Simulation summary

chlorine substituting for oxygen in amorphous gallium zinc oxide with Ga:Zn = 1:5, at an O site originally bonded to Zn at 1.90 Å, Zn at 1.95 Å, Zn at 1.99 Å, Zn at 2.06 Å, Fermi level at the conduction band minimum, against ½Cl2 and ½O2
functional: HSE
remark: a learned potential made the glass; not checked against measurements; one site in one model
defect formation energy, q = +1: 1.76 eV